{"formula": "gaseous InCl3(thf)", "case": "name: trichloro(tetrahydrofuran)indium", "xc": "ωB97M-V//ωB97X-D3(BJ)", "contribution of indium 5s atomic orbitals to the molecular orbital holding the excess electron in the dissociated anion [%]": 40, "contribution of chlorine 3p atomic orbitals to the molecular orbital holding the excess electron in the dissociated anion [%]": 32, "contribution of indium 5p atomic orbitals to the molecular orbital holding the excess electron in the dissociated anion [%]": 20, "portion of the attached electron's MO in the fragmented anion not spanned by the occupied free-atom shells [%]": 6, "RMS orbital radius r_rms of the additional electron in the fragmented negative ion [Å]": 2.1}